Calculated properties

We ran r²SCAN+rVV10 on ordered PtSe1.5S0.5 (P-3m1) and found that its 1D u_rms(Pt) at 0 K is 0.029 Å, its 1D u_rms(Se) at 0 K is 0.039 Å and its 1D u_rms(S) at 0 K is 0.046 Å. When SrAl4Sb2O12 (I4/m) is calculated with r²SCAN, the phonon free energy F_ph(50 K) is 82 meV per atom, the phonon free energy F_ph(100 K) is 81 meV per atom, the phonon free energy F_ph(200 K) is 75 meV per atom, the phonon free energy F_ph(298 K) is 64 meV per atom, the phonon free energy F_ph(600 K) is -5 meV per atom and the phonon free energy F_ph(1000 K) is -150 meV per atom.